Formula & Space group & Theory & Modulus of rigidity (G) [GPa] & Young's modulus E [GPa] \\
\hline
CaBi2O7B2 & P63/m, no. 176 & r²SCAN+rVV10 & 45 & 115 \\
Ga4Se3 & Pnnm, no. 58 & r²SCAN+rVV10 & 26 & 64 \\
Sc3BiTe2 & R-3m, no. 166 & r2SCAN meta-GGA & 38 & 95 \\
AlW2Si3 & P4mm, no. 99 & DFT (PBEsol) & 155 & 375 \\
Zr4MgN5 & R-3m, no. 166 & r2SCAN meta-GGA & 148 & 364 \\
KMgAs & P4/nmm & r²SCAN+rVV10 & 20 & 51 \\
GdK3I6 & C2, no. 5 & r²SCAN+rVV10 & 4 & 11 \\
CoY & Pm-3m, no. 221 & r2SCAN meta-GGA & 49 & 121 \\
TaW & Pm-3m & r2SCAN meta-GGA & 71.9 & 197 \\
V2CuO6 & P-1, no. 2 & r²SCAN+U & 30 & 73 \\
Ba2Te3 & P-1, no. 2 & r2SCAN meta-GGA & 10 & 27 \\
CaSiTeO6 & P312, no. 149 & r2SCAN meta-GGA & 71 & 180 \\